| Compound | Space group | Case | Method | Remark | Result |
|---|---|---|---|---|---|
| (11-20) Sc4C2SSe surface | P-6m2 | t_film = 5.2 Å | HISS+SOC | - | theoretical smallest direct gap 1.426 eV |
| LaPd2GeSb | Cmme | - | r2SCAN | - | density of states within about 0.4 eV of the Fermi level 0.413 states/eV per atom |
| (10-10) Pt2ZnGe2 surface | P-3m1 | t_film = 11.2 Å | HISS | doubtful | density of states within about 0.2 eV of the Fermi level 0.296 states/eV per atom |
| Fe4Pt5Ni | P4/mmm | - | r2SCAN | - | density of states within about 0.2 eV of the Fermi level 0.764 states/eV per atom; spin polarisation near the Fermi level -62.66 %; shear modulus (Hill average) 89.54 GPa; Young's modulus (Hill average) 236.4 GPa; elastic constant C11 378.6 GPa; elastic constant C12 104.5 GPa |
| Mg2Cd2S3Se | Cm | neutral Mg interstitial, 32-atom cell, from the pure elements | PBEsol | - | defect formation energy 1.12 eV |
| (001) LaYGe3 surface | Cmcm | t_film = 4.0 Å | PBEsol | - | surface energy 1.05 J/m² |
| SnSi3 | P3m1 | Sb-on-Si substitution (SbSi) (site 3 of 9), substitution level 1/27 | LDA | doubtful: it includes the strain energy of another functional's geometry | substitution energy 0.65 eV |
| Pd7In | I4/mmm | - | PBEsol | - | bulk modulus 189 GPa |